We ran CHGNet 0.3.0 (machine-learned potential) on Mn2AlO4 (space group Imma, No. 74) (biaxial ε∥ = +1.5%, (001) plane) and found that its volume is 11 Å³/atom.
We ran PBE on HfRu2IrO8 (space group C2/m, No. 12) and found that its DOS within ~0.4 eV of EF is 0.646 states/eV per atom.
When InGa2AlSb4 (space group Pmm2) (-2.4% biaxial strain in the (001) plane, other dimensions held) is calculated with LDA, the elastic strain energy is 13.64 meV/atom and the avg. in-plane stress (+ = tension) is -3.243 GPa.
We ran r2SCAN on ordered Ga0.6Al0.4P (space group R3m, No. 160) and found that its computed energy gap is 1.8 eV.